Simulation summary

The (10-11) surface of Mg6Pt2Ag (P-3m1) (3.6 Å film) was studied in r²SCAN, where its mean distance to the nearest neighbour equals 2.595 Å, its distance between the film's outermost nuclei equals 3.412 Å and its shortest distance between two atoms equals 2.519 Å.
Within HSE06, BaSrCdAs2(100) (Cmc2_1) (9.0 Å thick layer) is found to have an ionization potential of 3.89 eV.